First-principles data

Q: What does hybrid DFT (HSE06) give for Ni3Sb(100) in I4/mmm (7.3 Å slab)?
A: The work function is 4.61 eV.

Q: What does mBEEF give for the (110) surface of TiMnIrZn in F-43m (8.5 Å film) (remark: doubtful)?
A: The work function is 4.64 eV.

Task: estimate the DFT (PBEsol) result for V substituting for Sn in Au5Sn in R32 (1 in 4) (remark: doubtful).
Answer: substitution energy 0.68 eV

Q: What does EV93 give for Li2HgSiSe4(100) in I-42m (14.3 Å slab)?
A: The electron affinity is 3.65 eV.

Q: What does hybrid DFT (HSE06) give for F substituting for O (site 2 of 6) in SrLa3Ti4O12 in Pmm2 (1 in 24)?
A: The substitution energy is 1.23 eV.

Task: estimate the DFT (PBEsol) result for Pb at the Al position in Gd3AlO in C222 (1 out of 6).
Answer: lattice constant a 6.698 Å, lattice constant b 6.700 Å, lattice constant c 4.733 Å, mean distance from the doped site to its 12 nearest neighbours 3.377 Å and change in volume per atom 0.607 %

Task: estimate the DFT (PBEsol) result for Fe at the Mn position in Mn2IrN in P-6m2 (1 out of 18).
Answer: substitution energy 0.53 eV

Task: estimate the DFT (LDA) result for RhNiCuZn(110) in F-43m (10.2 Å slab) (remark: doubtful: the cells may be in different spin or electronic states, so their differences needn't come from the stated change).
Answer: work function 5.24 eV

Q: What does DFT (r2SCAN) give for Ir at the Ge position in β-germanium nitride in P6_3/m (1 out of 18) (remark: doubtful: two programs disagree under PBEsol)?
A: The substitution energy is 4.54 eV.

Q: What does r²SCAN+D3(BJ) give for the (100) surface of Hg3Zn2Te5 in C2 (15.0 Å film)?
A: The electron affinity is 4.26 eV.

Q: What does DFT (LDA) give for ZnSnBi2 in I-42d?
A: The density of states within about 0.2 eV of the Fermi level is 0.093 states/eV per atom.

Q: What does rVV10 give for NiTeS in P3m1?
A: The calculated band gap is 0.00 eV.